MgCdZn2Si2O8 (C2) by MACE-MPA-0+D3(BJ) (machine-learned potential) (remark: doubtful: it relaxed to a cell whose proportions differ from the given one's by over 8%) → formation energy per atom -2.33 eV/atom
NiCuAl$_2$ (P4/mmm) by DFT-PBEsol → formation energy per atom -0.47 eV/atom
IrCo2Ag (Pmmm) by SevenNet-l3i5 (machine-learned potential) → formation energy per atom 0.31 eV/atom
HfPtSi$_2$ (Pmn2$_1$) by DFT-PBE (remark: doubtful: it includes the strain energy of another functional's geometry) → formation energy per atom -0.61 eV/atom
GeSiN$_2$O (Cc) by MACE-MPA-0+D3(BJ) (machine-learned potential) → formation energy per atom -1.25 eV/atom
Mg$_3$Cd$_3$SeS$_5$ (P31m) by MACE-MPA-0 (machine-learned potential) → formation energy per atom -1.02 eV/atom
MgZnGe$_2$Te$_6$ (Pm) by DFT-PBE (remark: doubtful: it includes the strain energy of another functional's geometry) → formation energy per atom -0.16 eV/atom
In$_2$Sb$_6$Se$_6$Te$_5$S, ultrathin sheet by rev-vdW-DF2 (remark: doubtful: it includes the strain energy of another functional's geometry) → formation energy per atom -0.13 eV/atom
Zr$_3$CN$_2$ (P$\bar{3}$m1) by DFT-PBE (remark: doubtful: it includes the strain energy of another functional's geometry) → formation energy per atom -1.51 eV/atom
In$_2$O$_3$ (P2$_1$/m) by revPBE (remark: doubtful: it includes the strain energy of another functional's geometry) → formation energy per atom -1.29 eV/atom [experiment: In2O3 (Ia-3): formation enthalpy -221.3 kcal/mol (298 K)]
MoGeSi (I4mm) by PBE+D2 (remark: doubtful: it includes the strain energy of another functional's geometry) → formation energy per atom -0.32 eV/atom
Hf3AlN (Cmcm) by MACE-MPA-0 (machine-learned potential) → formation energy per atom -0.98 eV/atom
ZrTiSe$_4$ (P2/m) by PET-MAD-S 1.6 (machine-learned potential) (remark: doubtful: it includes the strain energy of another functional's geometry) → formation energy per atom -1.39 eV/atom
BaSrCa$_2$F$_8$ (P2/m) by WC (remark: doubtful: it includes the strain energy of another functional's geometry) → formation energy per atom -3.88 eV/atom
PbCdTeSO$_6$ (Pm) by DFT-PBE (remark: doubtful: it includes the strain energy of another functional's geometry) → formation energy per atom -0.96 eV/atom
α-ThSiO$_4$ by DFT (LDA) (remark: doubtful: it includes the strain energy of another functional's geometry) → formation energy per atom -3.75 eV/atom [experiment: formation enthalpy -2117.5 kJ/mol (thorite, 298.15 K)]
Ga$_4$AlP$_5$ (I$\bar{4}$m2) by MACE-MPA-0+D3(BJ) (machine-learned potential) → formation energy per atom -0.45 eV/atom
ZrSi2 (Cmcm) by DFT-PBEsol → formation energy per atom -0.76 eV/atom [experiment: formation enthalpy -159 kJ/mol (C49, 298 K)]
Ge$_3$STe$_2$ (Cm) by DFT-PBEsol → formation energy per atom -0.15 eV/atom
NiAl$_2$ (P$\bar{3}$m1) by DFT-PBEsol → formation energy per atom -0.31 eV/atom
LaAu3 (P63/mmc) by PET-MAD-S 1.6 (machine-learned potential) → formation energy per atom -0.69 eV/atom
TiHf$_2$NbC$_4$ (C2/m) by DFT-PBEsol → formation energy per atom -0.90 eV/atom
In$_2$PSb (R3m) by PBE+D3(BJ) (remark: doubtful: it includes the strain energy of another functional's geometry) → formation energy per atom -0.07 eV/atom
ZrTi3N4 (C2/m) by DFT-PBE (remark: doubtful: it includes the strain energy of another functional's geometry) → formation energy per atom -1.77 eV/atom
AlB$_2$P$_2$As (Imm2) by DFT-PBEsol → formation energy per atom -0.16 eV/atom
FeCo7 (P-6m2) by SevenNet-l3i5 (machine-learned potential) → formation energy per atom -0.02 eV/atom
ZnSn2O3 (Cm) by DFT-PBE → formation energy per atom -1.22 eV/atom
LaP$_3$O$_9$ (C222$_1$) by DFT-r2SCAN → formation energy per atom -2.79 eV/atom
VSnS$_4$ (P2/m) by DFT (LDA) (remark: doubtful: it includes the strain energy of another functional's geometry) → formation energy per atom -0.66 eV/atom
In$_2$Al$_5$GaAs$_8$ (Imm2) by AM05 (remark: doubtful: it includes the strain energy of another functional's geometry) → formation energy per atom -0.33 eV/atom
W3MoSeS5Te2 (Pm) by PBE+D3(BJ) → formation energy per atom -0.68 eV/atom
BiTaSe$_4$ (P2/m) by PBE+D3(BJ) → formation energy per atom -0.50 eV/atom